{"formula": "NiCoSi₂", "sg": "Pmc2₁, No. 26", "case": "V_Si⁰ center (next to 2 Co, 4 Ni and 2 Si), 32-atom supercell", "xc": "r²SCAN", "DOS near EF (about ±0.4 eV) [states/eV per atom]": 0.419}
{"formula": "Ni₂Si", "sg": "Pnma, No. 62", "xc": "r²SCAN", "DOS near EF (about ±0.4 eV) [states/eV per atom]": 0.399}
{"formula": "Co2CuAg", "sg": "P-6m2", "xc": "PBE", "DOS near EF (about ±0.4 eV) [states/eV per atom]": 1.013, "spin polarization near the Fermi level [%]": -67.58, "maximum spin magnetic moment on a single atom [μ_B]": 1.785}
{"formula": "AlMoGe", "sg": "P3₂12, No. 153", "case": "Ga_Ge center, 1/9 substitution", "xc": "revTPSS", "DOS near EF (about ±0.4 eV) [states/eV per atom]": 0.463}
{"formula": "Ti₄S₂Se₃Te₃", "sg": "P3m1, No. 156", "case": "Sb_Te center (site 3 of 3), 1/9 substitution", "xc": "r²SCAN", "DOS near EF (about ±0.4 eV) [states/eV per atom]": 0.550}
{"formula": "Nb3CN2", "sg": "Amm2", "case": "neutral C vacancy, 30-atom cell", "xc": "r²SCAN", "DOS near EF (about ±0.4 eV) [states/eV per atom]": 0.330}
{"formula": "AlInPSb", "sg": "R3m, No. 160", "case": "Se_Sb center, 1/7 substitution", "xc": "PBEsol", "remark": "doubtful", "DOS near EF (about ±0.4 eV) [states/eV per atom]": 0.158}
{"formula": "ReMoSe₄", "sg": "C2/m, No. 12", "xc": "r2SCAN+rVV10", "DOS near EF (about ±0.4 eV) [states/eV per atom]": 0.394}